With r2SCAN+rVV10, we obtain for initially bare β-Si3N4(10-10), after adsorbing 9.1 H per nm² (1.32 nm² cell) (remark: a rebuilt layer, which a real surface needn't reach; from a provisional projection) a mean ICOHP of the intact back bonds to N before the modification (surface Si bonded to 1 H of the added atoms) of -9.27 eV and a mean ICOHP of the intact back bonds to N after the modification (surface Si bonded to 1 H of the added atoms) of -7.91 eV.